First-principles data

[rVV10] HfSnSe2Te2 [P2/m]: mean distance between the tin site and the 6 closest atoms = 2.959 Å
[r2SCAN] HMnO2 [Pnma], optimized starting from Pmc2_1 (remark: not the ground state): maximum local spin moment = 3.780 Bohr magnetons, energy relative to the P21/c phase = 2.02 meV atom⁻¹
[PBE] CrVIrC2 [Pnnm]: cell parameter a = 8.162 Å, length of lattice vector b = 8.963 Å, lattice parameter c = 2.752 Å
[MACE-MPA-0 (machine-learned potential)] LaYSc2O6 [I-42m], +1.5% biaxial strain in the (110) plane, other dimensions held: ΔE vs. the undeformed cell = 7.605 meV atom⁻¹, ⟨σ∥⟩ (tension positive) = 6.005 GPa